Calculated properties

Formula & System & Theory & Remark & Result \\
\hline
amorphous Ga-Zn mixed oxide with a molar Ga-to-Zn ratio of 1:2 & O atom (bonded to 1 Ga and 2 Zn at 1.85 to 1.92 Å), defect-free quenched configuration #6 & r2SCAN & such values missed their lab check; a learned potential made the glass & ¹⁷O quadrupolar coupling constant C_Q 4.60 MHz; asymmetry parameter of the nuclear quadrupole interaction 0.41 \\
amorphous In-Ga-Zn oxide (In:Ga:Zn = 3:2:1) & O atom (bonded to 1 Ga and 2 Zn at 1.82 to 1.93 Å), defect-free, quenched sample 4 & HSE06 on r2SCAN geometries & such values missed their lab check; a learned potential made the glass & ¹⁷O quadrupolar coupling constant C_Q -4.04 MHz \\
amorphous mixed oxide of indium, gallium and zinc in the atomic proportions 2:3:1 & O atom (bonded to 1 In and 2 Ga; 3.39 Å from the defect) at an O vacancy with one H 2.9 Å away (charge -1; as H on metal; the missing O was bonded to 1 In and 2 Ga; the metals nearest to the vacant site are Ga at 1.4 Å, Ga at 1.6 Å, In at 2.2 Å, Ga at 2.8 Å and Ga at 3.5 Å) & HSE06 on r2SCAN geometries & such values missed their lab check; a learned potential made the glass; metals trap two of the electrons, and in HSE06 such forms are almost never as stable as charge +1 & ¹⁷O quadrupolar coupling constant C_Q 5.32 MHz \\
amorphous mixed oxide of indium, gallium and zinc in the atomic proportions 2:1:3 & O atom (bonded to 2 Ga and 1 Zn; 3.89 Å from the defect) at an O vacancy with two H 3.6 and 3.9 Å away (charge +2; as one H on metal and a hydroxyl; the missing O was bonded to 1 In and 3 Zn; the metals nearest to the vacant site are Zn at 1.7 Å, Zn at 2.2 Å, Zn at 2.2 Å, In at 2.5 Å and Zn at 3.0 Å) & HSE06 on r2SCAN geometries & such values missed their lab check; a learned potential made the glass & ¹⁷O quadrupolar coupling constant C_Q 4.96 MHz \\
amorphous In-Ga mixed oxide with a molar In-to-Ga ratio of 3:1 & O atom (bonded to 4 In; 3.13 Å from the defect) at an O vacancy (charge +2; the missing O was bonded to 3 In and 1 Ga; nearest metals In at 2.1 Å, Ga at 2.4 Å, In at 2.5 Å, In at 2.7 Å and Ga at 3.3 Å) & HSE06 on r2SCAN geometries & such values missed their lab check; a learned potential made the glass & ¹⁷O quadrupolar coupling constant C_Q -3.14 MHz \\
amorphous Ga-Zn mixed oxide with a molar Ga-to-Zn ratio of 2:1 & O atom (bonded to 2 Ga and 1 Zn; 3.73 Å from the defect) at interstitial H (charge -1; as a hydroxyl; nearest metals Ga at 2.4 Å, Zn at 2.5 Å, Zn at 3.1 Å, Ga at 3.1 Å and Zn at 3.2 Å) & LAK on r2SCAN geometries & such values missed their lab check; a learned potential made the glass; it may ionize in a larger cell; metals trap two of the electrons & ¹⁷O quadrupolar coupling constant C_Q 5.09 MHz \\
amorphous Ga-Zn mixed oxide with a molar Ga-to-Zn ratio of 1:1 & O atom (bonded to 1 Ga and 3 Zn at 1.85 to 2.11 Å), defect-free quenched configuration #6 & HSE06 on r2SCAN geometries & such values missed their lab check; a learned potential made the glass & ¹⁷O quadrupolar coupling constant C_Q 3.09 MHz \\
amorphous Ga-Zn oxide (Ga:Zn = 5:1) & O atom (bonded to 3 Ga at 1.84 to 2.01 Å) (the lower in coupling of 2 such), defect-free, quenched sample 8 & r2SCAN & such values missed their lab check; a learned potential made the glass & ¹⁷O quadrupolar coupling constant C_Q 3.67 MHz; asymmetry parameter of the nuclear quadrupole interaction 0.61 \\
amorphous In-Ga mixed oxide with a molar In-to-Ga ratio of 2:1 & O atom (bonded to 1 In and 2 Ga; 2.59 Å from the defect) at interstitial H (charge -1; as H on metal; nearest metals Ga at 1.8 Å, In at 1.9 Å, Ga at 2.5 Å, Ga at 2.9 Å and Ga at 3.1 Å) & HSE06 on r2SCAN geometries & such values missed their lab check; a learned potential made the glass; usually not the lowest form at this charge & ¹⁷O quadrupolar coupling constant C_Q 6.62 MHz \\
amorphous In-Zn oxide (In:Zn = 2:1) & O atom (bonded to 2 In and 2 Zn; 3.99 Å from the defect) at interstitial H (charge -1; as a hydroxyl; nearest metals Zn at 2.4 Å, Zn at 2.6 Å, In at 2.7 Å, In at 2.8 Å and In at 2.8 Å) & LAK on r2SCAN geometries & such values missed their lab check; a learned potential made the glass; it may ionize in a larger cell; metals trap two of the electrons, and in HSE06 such forms are almost never as stable as charge +1; the sign means little, as η is near 1 & ¹⁷O quadrupolar coupling constant C_Q 2.08 MHz \\
am-In₂O₃ & O atom (bonded to 4 In at 2.10 to 2.18 Å), defect-free quenched configuration #6 & r2SCAN & such values missed their lab check; a learned potential made the glass & ¹⁷O quadrupolar coupling constant C_Q 2.21 MHz; asymmetry parameter of the nuclear quadrupole interaction 0.75 \\
amorphous mixed oxide of indium, gallium and zinc in the atomic proportions 1:3:6 & O atom (bonded to 3 In and 1 Zn; 3.44 Å from the defect) at interstitial H (charge +1; as a hydroxyl; nearest metals Ga at 2.5 Å, Zn at 2.6 Å, In at 3.0 Å, Zn at 3.0 Å and Zn at 3.1 Å) & r2SCAN & such values missed their lab check; a learned potential made the glass & ¹⁷O quadrupolar coupling constant C_Q -2.78 MHz; asymmetry parameter of the nuclear quadrupole interaction 0.36 \\